Computed values

DFT (r2SCAN) predicts that Ag1 Cu2 Ni1 Sc4 in R-3m has an absorption of a small sphere in water (400 to 700 nm) of 25 μm²/μm³ and an absorption of a small sphere in water (700 to 1350 nm) of 9.6 μm²/μm³.

r2SCAN+rVV10 predicts that Ag3 Bi2 Sr1 in C2/m has an interband ε2 (3 eV) of 16 and an interband ε2 (5 eV) of 5.2.

r2SCAN+rVV10 predicts that C6H22CuN4O8 in P-1 has a magnetic moment of 0.02 μB per atom.

DFT (r2SCAN) gives Bi1 Li5 O8 Si2 in C2 an energy above hull of 79 meV/atom, a cohesive energy of 5.02 eV/atom, a density of 3.88 g/cm³ and a formation energy with spin-orbit coupling of -2.349 eV/atom.

DFT (r2SCAN) gives Ba2 Gd1 O6 Pa1 in Fm-3m a highest NQR line (O) of 0.539 MHz.

DFT (r2SCAN) predicts that C1 Ru2 Si2 Sr2 in C2/m has an interband ε2 (0.5 eV) of 21, an interband ε2 (0.75 eV) of 16, an interband ε2 (1 eV) of 16, an interband ε2 (1.25 eV) of 14, an interband ε2 (1.5 eV) of 11 and an interband ε2 (2 eV) of 14.

DFT (r2SCAN) predicts that Ga1 La1 Zr1 in P4/nmm has a volume of 26.3 Å³ per atom.

DFT (r2SCAN) predicts that BaBiO(AsO4) in C2/m has an electron density of states mass of 0.99 m_e, an effective density of conduction states at 300 K of 2.5e+19 per cm³, a distance to the next conduction band of 0.31 eV, a hole mass of 2.3 m_e, a hole density of states mass of 3.6 m_e and an effective density of valence states at 300 K of 1.7e+20 per cm³.

DFT (r2SCAN) predicts that Cu2 Ge1 in Pnma has a mean Bader basin volume (Cu) of 12.0 Å³ and a mean Bader basin volume (Ge) of 15.7 Å³.

r2SCAN shifted to the HSE06 gap gives Mg1 O1 in P3m1 a refractive index at long wavelengths of 1.64, an electronic permittivity of 2.67, a refractive index at 589 nm of 1.66, a birefringence at long wavelengths of 0.008, a birefringence at 589 nm of 0.009 and a Abbe number of 44. When Mg1 O1 (Fm-3m) is measured, the electronic permittivity is 2.95 (table mostly at 300 K). When Mg1 O1 (periclase, Fm-3m) is measured, the refractive index is 1.73 (single crystal, visible).

DFT (r2SCAN) predicts that Ga1 Mg1 Pt4 Sc2 in P4/mmm has an electrons per atom (filled shells, Ga 4p) of 2.5 and a band centre from the Fermi level (filled shells, Ga 4p) of -4.03 eV.

DFT (r2SCAN) gives Ga1 Zn1 Zr6 in P4/mmm a colour CIELAB (L*) of 81, a colour CIELAB (a*) of 1, a colour CIELAB (b*) of 4 and a colour CIELAB (C*) of 4.

r2SCAN+U predicts that Br1 F2 Mn1 Na1 in P21/m has a magnetic moment of 0.00 μB per atom.

hybrid DFT (HSE06) gives F6 Mg1 Rb1 Ti1 in Imma a sizes of the largest moments within atomic spheres (Ti) of 0.72 μB.

DFT (r2SCAN) predicts that In4 La1 Rh2 in Pnma has a field gradient Vzz (La) of 8.22 ×10²¹ V/m², a field gradient's asymmetry (La) of 0.92, a quadrupole coupling size (La) of 40.9 MHz and a highest NQR line (La) of 7.97 MHz.

DFT (r2SCAN) gives Al1 Pd4 Zn1 Zr2 in P-3m1 an interband ε2 (0.5 eV) of 67, an interband ε2 (0.75 eV) of 40, an interband ε2 (1 eV) of 25, an interband ε2 (1.25 eV) of 17, an interband ε2 (1.5 eV) of 13 and an interband ε2 (2 eV) of 8.9.